Computed values

With r2SCAN, we obtain for Al substituting for B (site 3 of 3) in Hf2B3 [Cmcm] (1 in 30) a density of states within about 0.4 eV of the Fermi level of 0.258 states/eV per atom. Calculations on Ta₄C₂SbAs [P-6m2, hexagonal] with optB88-vdW yield a density of states within about 0.4 eV of the Fermi level of 0.374 states/eV per atom. Calculations on substitutional Pb on the Al site in Sr₂CaPt₇Al₂ [R-3m, rhombohedral] (12.5% Pb-doped) with r2SCAN yield a density of states within about 0.4 eV of the Fermi level of 0.376 states/eV per atom. Calculations on BaSr₃Ir₂O₈ [Amm2, orthorhombic] with PBEsol yield a density of states within about 0.4 eV of the Fermi level of 0.446 states/eV per atom. With rVV10, we obtain for substitutional Bi on the Nb site (site 2 of 2) in SnNb₂MoS₈ [P3m1, trigonal] (1 out of 6) a density of states within about 0.4 eV of the Fermi level of 0.355 states/eV per atom, a spin polarisation near the Fermi level of -2.30 % and a largest spin moment on one atom of 0.166 μB. With PBEsol, we obtain for Ca₂Cu₆P₅ [I4/mmm, tetragonal] a density of states within about 0.4 eV of the Fermi level of 0.194 states/eV per atom. Calculations on substitutional Zn on the B site (next to 3 N) in B₅N₄As [Imm2, orthorhombic] (1 out of 25) with SOGGA yield a density of states within about 0.4 eV of the Fermi level of 0.038 states/eV per atom. Calculations on MgZnGaAl₂ [I4mm, tetragonal] with N12 yield a density of states within about 0.4 eV of the Fermi level of 0.238 states/eV per atom. Calculations on neutral Ni on the Ge site (4-fold site) in Ba₂Pt₄NiGe₃ [P-4m2, tetragonal] (30-atom supercell) with r2SCAN yield a density of states within about 0.4 eV of the Fermi level of 0.702 states/eV per atom. Calculations on a neutral P vacancy (8-fold site) in Zr₃Pd₄P₄ [Immm, orthorhombic] (33-atom supercell) with r2SCAN yield a density of states within about 0.4 eV of the Fermi level of 0.391 states/eV per atom. Calculations on substitutional La on the Sc site (next to 10 Cu and 8 Ni) in Sc₂Ni₅Cu₅ [Pmmm, orthorhombic] (1 out of 4) with PBEsol yield a density of states within about 0.4 eV of the Fermi level of 0.688 states/eV per atom. With optB86b-vdW, we obtain for Re substituting for Mn in MnAu2Al [P4/mmm] (1 in 8) (remark: not the ground state) a density of states within about 0.4 eV of the Fermi level of 0.581 states/eV per atom, a spin polarisation near the Fermi level of -36.77 %, a net spin moment of the cell of 25.06 μB and a largest spin moment on one atom of 3.674 μB. Calculations on a substitutional Li dopant (14-fold site) in titanium [P6/mmm, hexagonal] (5.56% Li-doped) with HSE06 yield a density of states within about 0.4 eV of the Fermi level of 0.679 states/eV per atom. Calculations on Hf₂ZrN [Cmmm, orthorhombic] with BLYP yield a density of states within about 0.4 eV of the Fermi level of 0.562 states/eV per atom. Calculations on substitutional Bi on the Sn site in PdNiCuSn [I-4m2, tetragonal] (1 out of 8) with r2SCAN yield a density of states within about 0.4 eV of the Fermi level of 0.453 states/eV per atom. Calculations on Ti substituting for Cr in CrNi6Sn [P4/mmm] (1 in 4) with PBEsol yield a density of states within about 0.4 eV of the Fermi level of 0.907 states/eV per atom, a spin polarisation near the Fermi level of 35.22 %, a net spin moment of the cell of 5.306 μB and a largest spin moment on one atom of 1.644 μB. With LDA, we obtain for substitutional Sb on the As site (4-fold site) in Ca₂Cu₄GeAs₃ [C222, orthorhombic] (1 out of 9) a density of states within about 0.4 eV of the Fermi level of 0.276 states/eV per atom. Calculations on substitutional Li on the Pd site (5-fold site) in Ca₂RhPd₃Ge₄ [P-4m2, tetragonal] (16.7% Li-doped) with vdW-DF3-opt1 yield a density of states within about 0.4 eV of the Fermi level of 0.444 states/eV per atom. With HSE06, we obtain for substitutional Cd on the Mg site (site 1 of 2) in Mg₃Pt₁₂Ge [P4/mmm, tetragonal] (1 out of 6) a density of states within about 0.4 eV of the Fermi level of 0.566 states/eV per atom. With AM05, we obtain for Co substituting for Fe (site 1 of 3) in Fe6Pt3PdNi2 [P4/mmm] (8.33% Co) a density of states within about 0.4 eV of the Fermi level of 0.848 states/eV per atom, a spin polarisation near the Fermi level of -49.09 %, a net spin moment of the cell of 37.69 μB and a largest spin moment on one atom of 2.836 μB. Calculations on a neutral Pd vacancy (7-fold site) in Pd₃Te₄ [C2/m, monoclinic] (28-atom supercell) with HSE06 yield a density of states within about 0.4 eV of the Fermi level of 0.431 states/eV per atom. With r2SCAN, we obtain for In5CP4 [I4/m] a density of states within about 0.4 eV of the Fermi level of 0.502 states/eV per atom. With r2SCAN+SOC, we obtain for neutral Sb on the Sn site in CaSn₂Sb [P4/mmm, tetragonal] (32-atom supercell) a density of states within about 0.4 eV of the Fermi level of 0.467 states/eV per atom. With HISS, we obtain for substitutional Cd on the Al site (4-fold site) in La₂CuZn₄Al₃ [P-4m2, tetragonal] (16.7% Cd-doped) a density of states within about 0.4 eV of the Fermi level of 0.407 states/eV per atom.